crystal	space group	method	remark	magnetization M [Bohr magnetons per atom]
Ca2BN2Cl	#12	r²SCAN	-	0.00
CsLuTe2	#166	r²SCAN+rVV10	-	0.00
LuAsO4	I41/amd	r²SCAN	-	0.00
ZrTa8S	P4/nmm	PBE	-	0.00
Ca3(SO4)2(TeO3)	#1	r²SCAN	-	0.00
Pb2ZrTiO6 (PZT 50/50)	#99	r²SCAN+rVV10	-	0.00
Ba2SmNbO6 (barium samarium niobate)	#225	r²SCAN	4f moments left out	0.00
BaCuTeF	P4/nmm	r²SCAN+rVV10	-	0.00
Tl2Ag2HfSe4	C2/m	r²SCAN+rVV10	-	0.00
CaSiN2 (calcium silicon nitride)	#19	r²SCAN	-	0.00
Cs5I4Br	#71	r²SCAN+rVV10	-	0.00
YAuO2	R-3m	r²SCANh	-	0.00
Hf5Ge3B	#193	r²SCAN+rVV10	-	0.00
polydymite (trinickel tetrasulfide)	-	PBE	-	0.00
K2AgAs	#63	PBE	-	0.00
Na4EuSi2Te6	#5	PBE	-	0.54
FeS (iron(II) sulfide)	#155	r²SCAN	-	0.00
Au3Cd3Sn7	#156	r²SCAN	-	0.00
BeMnPN3	Cc	r²SCAN+rVV10	-	0.00
RbSrVO4	#63	PBE	-	0.00
LaFe3Ni2	#191	r²SCAN	-	1.44
K2Al2As2O7	#164	r²SCAN+rVV10	-	0.00
K2NiOsO6	#225	r²SCAN+rVV10	-	0.00
CuBS2	#33	r²SCANh	-	0.00
Ba2YGaTe5	#36	r²SCAN+rVV10	-	0.00
Li5BO4	#41	r²SCAN+rVV10	-	0.00
CaGe2Cl4	#164	r²SCAN	-	0.00
Tl2CdSnSe4	C2/c	r²SCAN+rVV10	-	0.00
RbCr4O8	I4/m	r²SCAN+U	-	0.69
Li2ZrO3 (lithium zirconate)	#12	r²SCAN	-	0.00
Mo2Cl3F3	Cmcm	r²SCAN+rVV10	-	0.00
K2HgTe	#225	r²SCAN	-	0.00